Simulation summary

Compound  Space group  Theory  Highest polar longitudinal frequency [cm-1]
monoclinic Ca2 O9 Rb2 Si3  Pc  DFT (r2SCAN)  1089